Crystal, Symmetry, Method, Remark, Top optical phonon [cm-1]
trigonal GaAl2AsSb2, "P3m1, No. 156", PBEsol, without LO-TO splitting, 351